compound & space group & functional & remark & result \\
\hline
TiAgB & P-3m1 & MACE-MPA-0 (machine-learned potential) & without LO-TO splitting & highest Γ-point phonon frequency 821 cm⁻¹ \\
Ti$_2$S$_3$ & R$\bar{3}$c & hybrid DFT (HSE06) & - & calculated band-gap energy 0.00 eV \\
SnPtS$_4$ & P2/c & LAK & doubtful: it includes the strain energy of another functional's geometry & E − E(Imma ordering) -10.21 meV/atom \\
CrOs3Al2 & Cmmm & PBEsol+DMFT & - & calculated band-gap energy 0.00 eV \\